Computed values

When HfSiCN (R3m) is calculated with PET-OMat-S (machine-learned potential) (remark: doubtful: the cell is unstable against strain in DFT), the elastic tensor component C11 is -5332 GPa, the elastic tensor component C12 is 5824 GPa, the elastic tensor component C13 is 102.9 GPa, the elastic tensor component C33 is 434.4 GPa and the elastic tensor component C44 is -4549 GPa.